Computed values

We ran rev-vdW-DF2 on the decomposition of surface-bound NHN to surface-bound NH and nitrogen adatom on Ru(10$\bar{1}$5) (remark: not checked against measurements) and found that its ΔE of reaction with adsorbates at infinite separation is -1.22 eV.